Computed values

SnCa2SrN [P4/mmm] | r²SCAN+rVV10 | nearest neighbours (Ca–N): 2.44 Å | nearest neighbours (Sr–N): 2.61 Å | nearest neighbours (Sr–Sn): 3.45 Å
Tm5Ir4Si10 [P4/mbm] | r²SCAN | nearest neighbours (Si–Si): 2.35 Å | nearest neighbours (Ir–Si): 2.37 Å | nearest neighbours (Tm–Si): 2.84 Å
CuPtNbMg [F-43m] | r²SCAN | nearest neighbours (Mg–Pt): 2.72 Å | nearest neighbours (Nb–Cu): 2.72 Å
PtMn3S8 [R-3m] | r²SCAN+rVV10 | nearest neighbours (Mn–S): 2.34 Å | nearest neighbours (Pt–S): 2.38 Å
Sn2VTi8 [Immm] | r²SCAN | nearest neighbours (Ti–V): 2.42 Å | nearest neighbours (Ti–Ti): 2.75 Å | nearest neighbours (Ti–Sn): 2.88 Å
PuMnNaCl6 [P-31c] | r²SCAN+U | nearest neighbours (Mn–Cl): 2.55 Å | nearest neighbours (Pu–Cl): 2.74 Å | nearest neighbours (Na–Cl): 2.86 Å
ZrPu2Li3S6 [C2/m] | r²SCAN | nearest neighbours (Li–S): 2.57 Å | nearest neighbours (Zr–S): 2.60 Å | nearest neighbours (Pu–S): 2.78 Å
Sc3BiTe2 [Immm] | r²SCAN+rVV10 | nearest neighbours (Bi–Sc): 2.95 Å | nearest neighbours (Sc–Te): 2.95 Å
Ni12Mg2Si7 [P-6] | r²SCAN | nearest neighbours (Ni–Si): 2.21 Å | nearest neighbours (Mg–Si): 2.81 Å
BiCa3P [C2/c] | r²SCAN+rVV10 | nearest neighbours (Ca–P): 2.75 Å | nearest neighbours (Ca–Bi): 3.19 Å
RbCdBr3 [Pnma] | r²SCAN+rVV10 | nearest neighbours (Cd–Br): 2.66 Å | nearest neighbours (Rb–Br): 3.43 Å
UScK2S4 [P2/m] | r²SCAN | nearest neighbours (Sc–S): 2.65 Å | nearest neighbours (U–S): 2.79 Å | nearest neighbours (K–S): 3.12 Å
MnCoNaCl6 [C2/c] | r²SCAN+U | nearest neighbours (Mn–Cl): 2.33 Å | nearest neighbours (Co–Cl): 2.37 Å | nearest neighbours (Na–Cl): 2.72 Å
Re2ZrK2N6 [C2/m] | r²SCAN | nearest neighbours (Re–N): 1.76 Å | nearest neighbours (Zr–N): 2.19 Å | nearest neighbours (K–N): 3.04 Å
Mg2ZnIn8 [P4/mmm] | r²SCAN | nearest neighbours (Zn–In): 2.88 Å | nearest neighbours (Mg–In): 3.20 Å | nearest neighbours (In–In): 3.21 Å
Pd3Rh3Fe2 [Pmmm] | r²SCAN | nearest neighbours (Fe–Rh): 2.67 Å | nearest neighbours (Pd–Pd): 2.69 Å | nearest neighbours (Rh–Pd): 2.69 Å
Zn2La5 [Ibam] | r²SCAN | nearest neighbours (La–Zn): 3.12 Å
C22H22N2O6 [P-1] | r²SCAN+rVV10 | nearest neighbours (H–O): 1.00 Å | nearest neighbours (H–N): 1.03 Å | nearest neighbours (C–H): 1.08 Å | nearest neighbours (C–O): 1.22 Å | nearest neighbours (C–C): 1.39 Å
Ag3Zn12Ga [P4/mmm] | r²SCAN | nearest neighbours (Ag–Zn): 2.75 Å | nearest neighbours (Zn–Ga): 2.75 Å | nearest neighbours (Zn–Zn): 2.75 Å
PdGeSb [P21/c] | r²SCAN | nearest neighbours (Pd–Ge): 2.51 Å | nearest neighbours (Pd–Sb): 2.70 Å
C30H37NO6 [P1] | r²SCAN+rVV10 | nearest neighbours (H–O): 0.98 Å | nearest neighbours (C–H): 1.08 Å | nearest neighbours (C–O): 1.21 Å | nearest neighbours (C–C): 1.35 Å | nearest neighbours (C–N): 1.47 Å
CuSrAs2 [I4/mmm] | r²SCAN | nearest neighbours (Cu–As): 2.45 Å | nearest neighbours (As–As): 2.78 Å | nearest neighbours (Sr–As): 3.16 Å
Ti3ULi4S8 [R-3m] | r²SCAN | nearest neighbours (Ti–S): 2.52 Å | nearest neighbours (Li–S): 2.54 Å | nearest neighbours (U–S): 2.65 Å
MnPd3Au12 [P4/mmm] | r²SCAN | nearest neighbours (Au–Au): 2.87 Å | nearest neighbours (Mn–Au): 2.87 Å | nearest neighbours (Pd–Au): 2.87 Å
AuPt3Pd [C2/m] | r²SCAN | nearest neighbours (Pt–Pt): 2.70 Å | nearest neighbours (Pd–Pt): 2.72 Å | nearest neighbours (Au–Au): 2.75 Å
BiFeO3 (BFO) [Pm] | r²SCAN+U | nearest neighbours (Fe–O): 1.85 Å | nearest neighbours (Bi–O): 2.18 Å
PuH2CP2O6 [C2/m] | r²SCAN | nearest neighbours (H–C): 1.10 Å | nearest neighbours (P–O): 1.52 Å | nearest neighbours (Pu–O): 2.29 Å
In3IrF [Cmmm] | r²SCAN+rVV10 | nearest neighbours (In–F): 2.33 Å | nearest neighbours (Ir–In): 2.55 Å
CuPtPdLa2 [P21/m] | r²SCAN | nearest neighbours (Pd–Cu): 2.65 Å | nearest neighbours (Pt–Cu): 2.74 Å | nearest neighbours (La–Pd): 2.96 Å
CuNiCa4 [C2/c] | r²SCAN | nearest neighbours (Ca–Ni): 2.87 Å | nearest neighbours (Ca–Cu): 2.97 Å
K2AgU2Se6 [C2/m] | r²SCAN+rVV10 | nearest neighbours (U–Se): 2.78 Å | nearest neighbours (Ag–Se): 2.92 Å | nearest neighbours (K–Se): 3.26 Å
Au2Cu5Pd4 [C2/m] | r²SCAN | nearest neighbours (Pd–Cu): 2.63 Å | nearest neighbours (Cu–Cu): 2.64 Å | nearest neighbours (Cu–Au): 2.66 Å